hydroxylated α-Al2O3(0001) (15.3 bridging OH/nm²), Co atom (in a molecule with no bond to the surface; bonded to 7 C) of intact adsorbed CoCp(CO)2, coverage = 0.73/nm2; HSE06 ΔSCF on r2SCAN+rVV10 geometries (remark: not checked against measurements; less sure for a transition metal in a compound); core-level Co 2p3/2 binding-energy shift relative to Co bonded to 7 C in gaseous CoCp(CO)2: -0.71 eV
CuAl2 (space group I4/mcm), randomly placed Ge atoms on Al sites, 11.9 per 100 lattice sites, or 18% of the Al sites; DFT-PBEsol; calculated density: 5.07 g/cm3; volume change relative to the perfect crystal with the same number of lattice sites (uncertainty at least 0.5 percentage points): 0.8 %
amorphous mixed oxide of indium, gallium and zinc in the atomic proportions 1:4:1, H atom (neighbours Zn at 1.67 Å (which has 4 O), In at 1.82 Å (5 O); nearest O at 2.44 and 2.55 Å) at interstitial H (charge -1; as H on metal; nearest metals Zn at 1.7 Å, In at 1.8 Å, Ga at 2.8 Å, Ga at 2.9 Å and Ga at 3.4 Å); LAK on r2SCAN geometries (remark: such values missed their lab check, which had only other elements; a learned potential made the glass; usually not the lowest form at this charge); ²H quadrupole coupling constant C_Q: 0.080 MHz; quadrupolar asymmetry parameter ηQ: 0.17
monoclinic HfO2 (space group P21/c), Y-Zr pair (Y_{Hf}–Zr_{Hf}), charge 0, spin 1/2, about C1 symmetry, nucleus: O with 2 Hf at 2.14 to 2.16 Å and 1 Y at 2.37 Å, with the most spin; DFT-HSE06; ¹⁷O A-tensor eigenvalue of smallest magnitude: 74.2 MHz; intermediate-magnitude principal value of the ¹⁷O hyperfine tensor: 74.7 MHz; oxygen-17 hyperfine interaction tensor eigenvalue farthest from zero: -281 MHz; core-polarization contribution to the ¹⁷O isotropic hyperfine coupling constant: 100 MHz
Ru(0001), with a quarter layer of O in hcp hollows (2×2), C atom (bonded to 3 H and Zn; one of 2 alike) of intact adsorbed ZnMe2, coverage 0.99 per nm²; PBEsol ΔSCF on r2SCAN+rVV10 geometries (remark: its lab check passed, but had no case like this; at best metastable, as a reacted form is lower); C 1s binding energy (referenced to the Fermi level, calibrated to one measured line): 282.84 eV
Si(110) surface with each topmost Si atom bonded to one H atom, etch step (*Si)(*SiH)Si(OH)2 + H2O(g) → (*Si)Si(OH)3 + *SiH2 (H2O breaking the Si-Si chain bond; once the site has reacted with 1 H2O), 1.25 nm² surface cell; transition-state theory on HSE06-D3(BJ)//r2SCAN+rVV10 with a ωB97M-V cluster correction (remark: r2SCAN+rVV10 missed its lab check on barriers); log10 of the elementary-step rate per free surface site in s⁻¹ from the gas at p = 1 Torr and T = 25 °C: -20.0; log10 of the elementary-step rate per free surface site in s⁻¹ from the gas at p = 1 Torr and T = 250 °C: -10.6; log10 of the elementary-step rate per free surface site in s⁻¹ from the gas at p = 1 Torr and T = 600 °C: -5.5; log10 k (k in s⁻¹, reaction from the adsorbed state, 25 °C): -16.2; log10 k (k in s⁻¹, reaction from the adsorbed state, 250 °C): -4.2; log10 k (k in s⁻¹, reaction from the adsorbed state, 600 °C): 2.2
a-GaZnO (Ga:Zn = 1:2), 13 non-hydroxyl O atoms (those within 4 Å of the defect) at interstitial H (charge +1; as a hydroxyl; nearest metals Zn at 2.3 Å, Zn at 2.4 Å, Ga at 2.6 Å, Zn at 2.7 Å and Zn at 3.1 Å); DFT-r2SCAN (remark: not checked against measurements; a learned potential made the glass; includes a lasting rearrangement of the glass; without the cell's charged background, about 0.2 eV higher per unit of positive charge); average O 1s XPS binding-energy shift (initial-state approximation, referenced to the same atoms without the defect): 0.13 eV
wurtzite AlN, Ge-vacancy pair (Ge_{Al}–Va_{N}), spin magnetic moments of 0 and 1 μB in charge states -2 and -3, respectively; DFT-HSE06; (-3/-2) level relative to the valence band maximum: 4.78 eV; (-3/-2) level's depth below the conduction band minimum: 0.81 eV
CH2 adsorbed on Mo(110) precovered with 2.3 (Cp) per nm², 1.75 nm² cell; rev-vdW-DF2 (remark: this method missed its lab check on clean surfaces); energy of formation from CH4(g) and H2(g): 0.24 eV
reaction CoCp2* + H* → Co(Cp)* + CpH* on Co(0001); optB88-vdW//rev-vdW-DF2 (remark: this method puts whole depositions too far uphill); surface reaction energy ΔE, each adsorbate in its own cell: -0.91 eV
amorphous SiO2 with 4.1 OH/nm², reaction O-H* + O-SiMe2Cl* → (O)2SiMe2* + HCl (later ligand exchange; following O-H* + SiMe2Cl2 → O-SiMe2Cl* + HCl; the grafted Si is bonded to one O of the surface), 1.45 nm² surface cell; r2SCAN+rVV10 (remark: one patch of a glass that a learned potential made); Bader charge of the reacting Si atom at the transition state: 3.01 e; Bader charge of the reacting Cl atom at the transition state: -0.77 e
alpha-quartz GeO2, F-Hf pair (F_{O}–Hf_{Ge}), charge 0, spin 1/2, about C1 symmetry, nucleus: O with 1 Ge at 1.73 Å and 1 Hf at 1.93 Å, 3.39 Å from the atom with the most spin; DFT-HSE06 (remark: this charge is never the stable one); ¹⁷O A-tensor eigenvalue of smallest magnitude: -16.6 MHz; intermediate-magnitude principal value of the ¹⁷O hyperfine tensor: -17.0 MHz; oxygen-17 hyperfine interaction tensor eigenvalue farthest from zero: -22.1 MHz; core-polarization contribution to the ¹⁷O isotropic hyperfine coupling constant: 0.99 MHz
a-InZnO (In:Zn = 5:1), Zn atom (bonded to 5 O; 2.78 Å from the defect) at interstitial H (charge +1; as a hydroxyl; nearest metals In at 2.4 Å, In at 2.6 Å, Zn at 2.8 Å, In at 2.8 Å and In at 2.8 Å); DFT-r2SCAN (remark: not checked against measurements; a learned potential made the glass; without the cell's charged background, about 0.2 eV higher per unit of positive charge; with the core hole its sign may differ); initial-state Zn 1s core-level binding energy shift relative to the Zn average in the defect-free film: 0.49 eV; initial-state contribution to the Zn 1s binding energy shift, referenced to the same atom with no defect present: 0.19 eV
pristine GaN (10-10) facet, surface N atom (bonded to 3 Ga, and to W of the adsorbate; 0.1 Å above the adsorbate-free surface's top heavy atom) beside intact adsorbed WF6, coverage = 1.01/nm2; HSE06 ΔSCF on r2SCAN+rVV10 geometries (remark: its lab check passed, but had no case like this; partly dissociated, with a bond stretched by over 18%); N 1s binding energy (referenced to the vacuum level of the adsorbate-free surface, calibrated to one measured line): 402.77 eV; N 1s binding energy shift relative to the substrate peak: 0.98 eV
zincblende InP, P-Sn pair (P_{In}–Sn_{In}), Cs geometry, charge q = +1; RPBE at r2SCAN's lattice; ⟨d(P–P)⟩ over 3 P neighbors of the defect P (64-site cell, single k-point): 2.262 Å
O vacancy near the SiO2/Si(001) interface (model 3), 5.7 Å into the amorphous SiO2 from interface 1, total charge 0, reaction: Si-Si + H2O → Si-OH + H-Si; r2SCAN+rVV10 (remark: one path at one site in one model; not checked against measurements); forward activation energy: 1.35 eV; barrier height for the reverse reaction: 3.10 eV; total-energy change from initial to final state: -1.75 eV
(01-12) surface of α-AlF3 at its hexacoordinate site, reaction Al* + 3 F* + 3 Htfac(g) → Al vacancy + Al(tfac)3(g) + 3 HF(g) (tfac = trifluoroacetylacetonate) at a top Al atom (originally bonded to 6 F), 1.92 nm² surface cell; rev-vdW-DF2//r2SCAN+rVV10 (remark: r2SCAN+rVV10 missed its lab check on which materials etch); overall reaction energy, normalised to the number of atoms removed: 3.79 eV
AlI3 coadsorbed with a pre-existing acetylacetonate adlayer (2.4 acac per nm²) on an Al/Ni-terminated NiAl(110) slab, 1.64 nm² cell, acac: acetylacetonate; r2SCAN+rVV10//rev-vdW-DF2 (remark: the same calculation in rev-vdW-DF2 missed its lab check on clean surfaces; it may split as it lands; the clean surface's cell may differ in width); adsorption energy penalty vs. the clean surface (positive = weaker binding): 0.49 eV
Si2N2O on Si(001), Si atom (bonded to 3 N at 1.64 to 1.85 Å and 1 O at 1.66 Å; 0.0 Å from the defect's centre; 3.6 Å into the amorphous Si2N2O from the interface) at a Si dangling bond (backed by two N and one O) (charge +1; 3.6 Å into the amorphous Si2N2O from the interface) in a stack; PBEsol ΔSCF on HSE06 geometries (remark: atoms' shifts narrowly missed their lab check; one small model of the interface; the frozen core made Si's shifts 12% too large in test molecules; includes this model's interface dipole); Si 2p binding energy shift with respect to the average in the interior of defect-free silicon: 3.64 eV; Si 2p ΔBE (initial-state part, ref. mean BE inside the Si without the defect): 2.16 eV; Si 2p BE shift due to core-hole screening, relative to the mean line inside the Si in the absence of the defect: 1.48 eV
O vacancy near the monoclinic-ZrO2(001)/amorphous-SiO2 interface, 2.6 Å into the monoclinic ZrO2 from interface 2, at a site bonded to 4 Zr, Fermi level at the VBM of monoclinic ZrO2, against O2 molecules; DFT-HSE06 (remark: one site in one model; not checked against measurements); ΔEf, charge state +2: -1.63 eV; ΔEf, charge state +1: 2.16 eV; ΔEf, charge state 0: 6.12 eV
a-InGaO (In:Ga = 1:1), In atom (with a share of the trapped electrons; neighbours O at 2.07, 2.25, 2.27 and 2.30 Å; nearest metal In at 2.75 Å; 1.87 Å from the defect) at an O vacancy with one H 2.5 Å away (charge -1; as H on metal; the missing O was bonded to 3 In; the metals nearest to the vacant site are In at 1.6 Å, In at 1.9 Å, In at 2.2 Å, Ga at 3.2 Å and In at 3.5 Å); HSE06 on r2SCAN geometries (remark: such values missed their lab check, which had only other elements; a learned potential made the glass; metals trap two of the electrons, and in HSE06 such forms are almost never as stable as charge +1); ¹¹⁵In C_Q: -410 MHz; quadrupolar asymmetry parameter ηQ: 0.51
gas-phase formation of Si(CH3)3(OCH2CH3) and CH4 from Si(CH3)4 and CH3CH2OH by protonolysis; transition-state theory with Eckart tunneling on ωB97M-V//ωB97X-D3(BJ) (remark: this method missed its lab check on rates); log10 of the reaction efficiency k/k_coll at 100 °C in the high-pressure limit: -30.7; log10 of the reaction efficiency k/k_coll at 200 °C in the high-pressure limit: -25.4; log10 of the reaction efficiency k/k_coll at 300 °C in the high-pressure limit: -21.8; log10 of the reaction efficiency k/k_coll at 400 °C in the high-pressure limit: -19.3
Ge-O bond-breaking step in wet etching of SiGe (modeled by the GeH(SiH3)2-OH cluster) by liquid water, associative route in pure H₂O, 3 explicit waters in addition to the reactants; LC-ωPBE-D3(BJ)/SMD//B3LYP-D4 (remark: this method missed its lab check); activation free energy at 25 °C (largest rise from the reactants or any earlier minimum): 103.2 kJ/mol; decadic logarithm of the Eyring–Polanyi rate per bond in s⁻¹ at 25 °C in neat water: -5.3
a CuInP2S6-type monolayer of CuScP2Se6, in a form with the mobile ion in the middle plane, moved towards the phosphorus, on the polar form's lattice; DFT-r2SCAN (remark: not checked against measurements); energy relative to the polar phase: 60.51 meV per 10-atom cell
gaseous Cr(CO)6, name: hexacarbonylchromium; PBE0-D3(BJ)//ωB97X-D3(BJ); EA_adiab: 0.58 eV
amorphous Ga-Zn oxide (Ga:Zn = 1:5), Zn atom (bonded to 4 O; 2.56 Å from the defect) at interstitial H (charge -1; as a hydroxyl; nearest metals Zn at 2.4 Å, Zn at 2.6 Å, Zn at 2.7 Å, Zn at 2.7 Å and Zn at 2.7 Å); DFT-r2SCAN (remark: not checked against measurements; a learned potential made the glass; metals trap two of the electrons, and in HSE06 such forms are almost never as stable as charge +1; includes a lasting rearrangement of the glass; without the cell's charged background, about 0.2 eV higher per unit of positive charge; with the core hole its sign may differ); initial-state Zn 1s core-level binding energy shift relative to the Zn average in the defect-free film: -0.26 eV; initial-state contribution to the Zn 1s binding energy shift, referenced to the same atom with no defect present: -0.32 eV
(10-10) surface of β-phase Si3N4, originally clean, then O-substituted (2 N replaced by 3 O, 3.0 per nm²), recoil ejection of Si from the surface, θ = 0° kick along the outward normal to Si, 21.42 eV, anchored by 2 Si-N and 2 Si-O bonds, 0.88 Å below the highest atom, 1.32 nm² cell, 0 K, single trajectory; r2SCAN molecular dynamics; force pulling the Si atom back toward the surface at 41.48 fs: 3.50 eV/Å; force pulling the Si atom back toward the surface at 52.23 fs: 2.17 eV/Å; force pulling the Si atom back toward the surface at 64.78 fs: 1.26 eV/Å; force pulling the Si atom back toward the surface at 81.27 fs: 0.79 eV/Å; force pulling the Si atom back toward the surface at 99.15 fs: 0.24 eV/Å
Ni2Al3 (space group P-3m1), P interstitial defect, lowest-energy site, P referenced to PH3 with H2 as by-product; PBEsol on rescaled r2SCAN geometries (remark: not checked against measurements); heat of solution without zero-point correction: 0.56 eV; energy of dissolution (r2SCAN ZPVE included): 0.38 eV
ZnF2(110) surface, top Zn atom (originally bonded to 5 F) carrying 1 N2H4, 1.65 nm² surface cell; r2SCAN+rVV10; Bader net atomic charge (NAC) of Zn: 1.48 e; total Bader charge of the ligands: 0.24 e; outward relaxation of the Zn atom: 0.06 Å; shortest Zn–surface bond length: 2.01 Å; remaining surface coordination of the Zn atom, ligands excluded: 5
SiH3SiHSiH3 adsorbed on Si-terminated NbSi2(10-12) precovered with 5.2 I per nm², 1.53 nm² cell; r2SCAN+rVV10//rev-vdW-DF2 (remark: the same calculation in rev-vdW-DF2 missed its lab check on clean surfaces; the surface itself rearranges; the layer rearranges into a higher form than its reference, and a lower one may exist; an adsorbed state may be short-lived); adsorption energy penalty vs. the clean surface (positive = weaker binding): 1.14 eV
tetragonal (P42/nmc) phase of ZrO2 doped with Sc on 12.5% of cation sites, with 3.12% of the O sites vacant for charge compensation, Zr28Sc4O62 SQS supercell, one configuration, matched to the polar phase's (001) plane at 0% biaxial strain, own lowest-energy orientation; r2SCAN+rVV10; effective number of nearest neighbors of Sc: 5.8; mean bond distance of Sc to its bonded neighbours: 2.132 Å; effective number of nearest neighbors of Zr: 6.6; mean bond distance of Zr to its bonded neighbours: 2.152 Å; effective number of nearest neighbors of O: 3.4; mean bond distance of O to its bonded neighbours: 2.150 Å
bare rutile SnO2(110), ordered monolayer of the thiol C6H6S (R-SH → RS* + H*, R = phenyl, H* on a surface anion), 4.66 molecules per nm², 2 per cell; r2SCAN+rVV10 on rev-vdW-DF2 geometries (remark: not checked against measurements; sensitive to the slab's thickness); reaction energy per molecule relative to the uncoated surface and gas-phase molecules (negative = favorable): -1.71 eV